First-principles data

| formula | symmetry | method | ΔE_mix vs. P4/mmm Mg2HfPb and P4/mmm Mg2ZrPb [meV atom⁻¹] |
|---|---|---|---|
| Mg4HfZrPb2 | P4/mmm | PET-MAD-S 1.6 (machine-learned potential) | 0.069 |